First-principles data

LaIr2Al2 in P4/nmm, (100) surface, 6.4 Å film by r2SCAN+D3(BJ) -> density of states N(E) averaged over approximately EF ± 0.2 eV 0.563 states/eV per atom
CuGeSiTi in P4/nmm, no. 129 by DFT-r2SCAN -> a 3.607 angstrom, unit-cell parameter c 8.724 angstrom, density ρ 6.208 g/cm³, average distance from each atom to its closest neighbor 2.530 angstrom, min. internuclear distance 2.462 angstrom
BaSr2S3 in C2/c by MACE-MPA-0 (machine-learned potential) -> formation energy from the elements -2.11 eV/atom
Mg2AuIn in P4/mmm, Ge substituting for In, 1 in 8 by DFT-r2SCAN -> density of states N(E) averaged over approximately EF ± 0.4 eV 0.308 states/eV per atom
Au₄MgTi in Cmmm, no. 65 by MACE-MPA-0 (machine-learned potential) -> Hill shear modulus 48.14 GPa, Hill-averaged Young's modulus 129.2 GPa, ν_VRH 0.342, longitudinal wave speed cL in a polycrystal 3.830 km s⁻¹, transverse elastic wave velocity in the polycrystal 1.878 km s⁻¹, elastic Debye temperature θD 242.2 K
In₃N₈Sc₃Y₂ in Cmm2, no. 35, neutral vacancy on the nitrogen sublattice (V_N) (next to 1 In, 3 Sc and 2 Y), 32-atom cell, from the pure elements by DFT-HSE06 (remark: doubtful: it includes the strain energy of another functional's geometry) -> E_f 3.65 eV
BiCdGaTe in Cm, no. 8 by DFT-PBEsol -> volume per atom 32.9 Å3/atom
Y2IrGe in P21/m, (010) surface, 8.2 Å film by DFT-HSE06 -> density of states N(E) averaged over approximately EF ± 0.2 eV 0.492 states/eV per atom
LaZn₄ in Cmcm, no. 63 by HISS -> density of states N(E) averaged over approximately EF ± 0.2 eV 0.416 states/eV per atom
MnGe4Se5 in I4 by optPBE-vdW (remark: doubtful: the gap is so narrow that the bands may be inverted) -> electron band mass 0.14 mₑ
Hf₃Se₈Ti in R-3m, no. 166 by rev-vdW-DF2 -> formation energy from the elements -1.28 eV/atom
TlHSnF6 in P1, Sb substituting for Sn, 1 in 4 by DFT-PBEsol -> a 4.959 angstrom, unit-cell edge length b 5.396 angstrom, unit-cell parameter c 5.875 angstrom, average bond length at the dopant site (6 nearest neighbors) 2.082 angstrom, relative change in mean atomic volume 0.719 %
As₂FeHf₂NiZr₂ in Pm, no. 6 by DFT (LDA) (remark: doubtful: it includes the strain energy of another functional's geometry) -> energy of mixing ΔE_mix (reference states: Zr₄FeNiAs₂ and Hf₄FeNiAs₂, both in space group Pm) 1.481 meV per atom
In₂Pd₂Sc in P-3m1, no. 164, (0001) slab, 5.5 Å film by DFT-HSE06 -> work function φ 4.25 eV
AsB₄PSb₂ in I-42m, no. 121, bismuth-for-antimony substitution (Bi_Sb), 1 in 8 by DFT-r2SCAN -> a 4.959 angstrom, unit-cell parameter c 9.998 angstrom, average bond length at the dopant site (4 nearest neighbors) 2.295 angstrom, relative change in mean atomic volume 0.760 %
W2Mo2Si6GeC9 in Cm, far pair by r2SCAN+SOC -> density of states N(E) averaged over approximately EF ± 0.4 eV 0.362 states/eV per atom
Eu₂IrPt₃ in R-3m, no. 166 by DFT-PBEsol -> formation energy from the elements -0.88 eV/atom
Ga₃In₂N₆Sc in Cm, no. 8, neutral indium-on-gallium antisite defect (In_Ga) (site 1 of 3), 36-atom cell, from the pure elements by mBEEF (remark: doubtful: it includes the strain energy of another functional's geometry) -> E_f 1.20 eV
AlPbPt₆ in P4/mmm, no. 123 by revTPSS -> computed E_gap 0.00 eV
LuB12 in Fm-3m, (001) surface, 7.4 Å film by rev-vdW-DF2 (remark: doubtful: it includes the strain energy of another functional's geometry) -> surface formation energy 4.16 J m-2
Nb₆RhW in I4/mmm, no. 139, platinum-for-rhodium substitution (Pt_Rh), 1 in 4 by HSE12s -> density of states N(E) averaged over approximately EF ± 0.4 eV 0.602 states/eV per atom
Cu₃Ni₂Y₂ in C2/m, no. 12, (100) slab, 13.2 Å film by DFT-PBEsol -> surface formation energy 1.25 J m-2
AsIrTe in P2₁3, no. 198 by MS2 -> median photon energy hν for optical transitions 3.617 eV
GaInTe₂ in P3m1, no. 156, free-standing 2D crystal, 2 layers by rev-vdW-DF2 (remark: doubtful) -> IP 5.12 eV